Simulation summary

Sn2Ge2S7Se in P3m1, no. 156 by PBE+D3(BJ) -> energy of mixing from Sn4S7Se and Ge4S7Se in the P3m1 structure 32.99 meV/atom
SnGe3S7Se in P3m1, no. 156 by PBE+D3(BJ) -> energy of mixing from Sn4S7Se and Ge4S7Se in the P3m1 structure 17.92 meV/atom